First-principles data

We ran MACE-MPA-0 (machine-learned potential) on a Zn dopant on an In site in Pt4Pd5In4 intermetallic (No. 2) (1 out of 8) and found that its ΔE_sub is 0.21 eV.
When Al1 As5 B1 Ga3 (No. 8) is calculated with r2SCAN, the E_f is -0.33 eV/atom.
When a Rh dopant on a W site in 2H-tungsten diselenide (No. 194) (1 out of 8) is calculated with rVV10, the cell parameter a is 3.357 Å, the unit-cell parameter c is 13.15 Å, the average distance from the impurity site to the 6 nearest atoms is 2.609 Å and the change in average atomic volume is 0.625 %.
When the (11-20) surface of CaIr2O6 (P-31m) (5.2 Å film) is calculated with r2SCAN, the mean nearest-neighbour (NN) spacing is 1.919 Å, the film thickness measured between the outermost atomic centers is 4.467 Å and the minimum atomic pair distance r_min is 1.800 Å.
We ran PBEsol on the (100) surface of Sc2Zn (I4/mmm) (4.9 Å film) and found that its surface energy σ is 1.45 J/m^2.
When the vanadium telluride V3Te2 (No. 139) is calculated with HSE06+D3(BJ) (remark: doubtful: it includes the strain energy of another functional's geometry), the E_f is -0.26 eV/atom.
When a Cu dopant on a Ta site in M'-yttrium tantalate (1 out of 4) is calculated with HSE06, the cell parameter a is 5.069 Å, the unit-cell parameter b is 5.446 Å, the unit-cell parameter c is 5.280 Å, the average distance from the impurity site to the 6 nearest atoms is 1.904 Å and the change in average atomic volume is -1.738 %.
We ran HSE06 on dibarium silicide (No. 62) and found that its calculated maximum gap around the Fermi energy is 0.317 eV and its calculated energy gap between occupied and unoccupied states is 0.317 eV.
When Ta substituting for Nb in KNaLaNbO5 (P4/nmm) (1 in 4) is calculated with PBEsol, the ΔE_sub is -0.51 eV.
We ran HSE06 on neutral antisite Sb on the Au sublattice (next to 1 Ga, 4 Sb and 1 Sn) in gold gallium tin antimonide Au4GaSnSb2 (No. 139) (calculated in a cell of 32 atoms) and found that its electronic DOS in a window of about ±0.4 eV centered on the Fermi energy is 0.364 states/eV per atom.
When P substituting for As in thortveitite-type Ca2As2O7 (C2/m) (1 in 6) is calculated with r2SCAN+D3(BJ) (remark: doubtful: it includes the strain energy of another functional's geometry), the ΔE_sub is -3.91 eV.
We ran PBEsol+DMFT on Ta8CrMo11C8N12 (P3m1) and found that its largest paramagnetic-state d-shell local moment at long times is 0.317 Bohr magnetons and its largest unscreened (instantaneous) d-shell local moment is 1.976 Bohr magnetons.
When C1 Si3 Sn1 (No. 160) is calculated with PET-OMat-S (machine-learned potential), the volume is 18.7 Å³/atom.
We ran HISS on Ag3Cu2Al5 intermetallic (No. 8) and found that its electronic DOS in a window of about ±0.4 eV centered on the Fermi energy is 0.199 states/eV per atom.
When the rubidium copper antimonide Rb5CuSb2 (No. 166) is calculated with HSE06, the volume is 40.7 Å³/atom.
When a W dopant on a vanadium site in VAgGa intermetallic (No. 129) (1 out of 8) is calculated with PBEsol, the electronic DOS in a window of about ±0.4 eV centered on the Fermi energy is 0.469 states/eV per atom.